Ba2HgPd9(20-21) surface in #187 by r²SCAN+rVV10 → surface energy σ 1.38 J/m^2
CsCl-type LuPd in Pm-3m, (211) surface by r²SCAN+rVV10 → WF 3.36 eV
Li2Se2SiTe(100) surface in #36, atoms: as cut, against: water by band alignment (HSE06, as a correction to r²SCAN+rVV10) → HSE06 driving force for photocatalytic H₂ evolution at pH 7 1.69 eV, OER driving force of photogenerated holes at pH 7 from HSE06 -0.09 eV, limiting driving force for water splitting at pH 7 (HSE06) -0.09 eV
Ag2Ga2Te3Se in C2 by DFT-r2SCAN → high-frequency dielectric constant ε_∞ (r2SCAN) 9.43
Mg3MnNi5 in P-3m1 by DFT-r2SCAN → B_0 122 GPa
BaO3Ru in #31 by DFT-r2SCAN → ΔH_f -2.03 eV atom⁻¹
BeK2S4Si in #5 by DFT-r2SCAN → average volume per atom 24.4 Å³ per atom
BaNb2O4 in Pbcm, interstitial H by the study of a defect (r²SCAN, against HSE06's band edges) → defect formation energy at mid-gap under the most favorable growth conditions 0.68 eV